Computed values

Pt2AuGa3 (C2); DFT (PBEsol); average distance d$_{avg}$ from Au to the 8 nearest atoms: 2.667 angstrom; average distance d$_{avg}$ from Pt to the 8 nearest atoms: 2.638 angstrom